Calculated properties

| compound | case | theory | remark | defect-induced increase in the s-electron population of the atom's sphere |
|---|---|---|---|---|
| low-density a-InGaZnO₄ (ρ = 5.53 g/cm³) | In atom (with a share of the trapped electrons; neighbours O at 2.14, 2.21, 2.23 and 2.29 Å; nearest metal Zn at 2.57 Å; 1.68 Å from the defect) at an O vacancy (charge 0; the missing O was bonded to 3 In and 1 Zn; nearest metals In at 1.7 Å, Zn at 2.0 Å, In at 2.5 Å, In at 2.9 Å and In at 2.9 Å) | r²SCAN | a learned potential made the glass | 0.16 |